According to HSE12s, ZrTiSSe3 (Pm) (+1.5% uniaxial strain along [001], other dimensions held) has a calculated electronic band gap of 0.6 eV.
At the DFT (r2SCAN) level, Al4N2AsSb (Pmm2) (-2% biaxial strain in the (100) plane) (remark: doubtful: the k-mesh, or the interpolation on it, may be too coarse) shows a mean atomic volume of 16 Å3/atom.
According to B3PW91, HgB2C8N8 (P-3m1) (pressurized to 1 GPa) has a calculated direct band gap of 6.650 eV.
At the MACE-MPA-0 (machine-learned potential) level, Pd2CuSn4 (C2/m) shows a mean atomic volume of 21 Å3/atom.
At the MACE-MPA-0+D3(BJ) (machine-learned potential) level, ordered SnS1.5Se0.5 (Cm) shows a mean atomic volume of 23 Å3/atom.
According to DFT (LDA), Ba2ScO4 (I4/mmm) has a near-Fermi-level density of states (DOS, window half-width ≈ 0.2 eV) of 1.167 states/eV per atom.
According to DFT (PBEsol), ordered Hf2.5Zr0.5Rh2 (P4/mmm) has a mean atomic volume of 18 Å3/atom.
At the DFT (PBEsol) level, Ba2TiGeO6 (P4/mmm) shows a formation energy from the elements of -2.8 eV atom⁻¹.
At the OFR2 level, ScCrB4 (Cmmm) shows a mean atomic volume of 9 Å3/atom.
According to DFT (r2SCAN), Au2HgSnSSe3 (Cm) has a mean atomic volume of 27 Å3/atom.
At the hybrid DFT (HSE06) level, LiScPb2O6 (R3) (remark: doubtful) shows a directionally averaged hole effective mass (harmonic mean) of 3.355 m₀.
At the PBEsol+D3(BJ) level, Cu2CdSiS2Se2 (C2) shows an electron band mass of 0.11 m₀.